Calculations on an antipolar Pbca HfO₂ (100) slab in vacuum (6 cation layers) (indexed on a 10.0 × 5.2 × 5.0 Å cell, with 1 × (O replaced by NH) on each face per 26 Å² cell) with HSE06 on r2SCAN+rVV10 geometries (remark: not checked against measurements; the bare film is only metastable) yield a surface functionalization energy per O replaced by NH (from the bare film, reactant NH₃, byproduct H₂O, negative if downhill) of 1.031 eV.
Calculations on a free-standing (100) film of 6 cation layers cut from antipolar orthorhombic (Pbca) ZrO2 (indexed on a 10.1 × 5.3 × 5.1 Å cell, with 1 × (O replaced by 2 F) on each face per 27 Å² cell) with one-shot HSE06 on r2SCAN+rVV10 orbitals and geometries (remark: not checked against measurements; the bare film is only metastable) yield a ΔE_rxn per O exchanged for 2 F (clean-slab reference, HF consumed, H₂O formed, negative if favored) of -2.418 eV and an ionisation energy minus that of the adsorbate-free film (taken from the bulk valence band edge, mean of both sides) of 1.23 eV.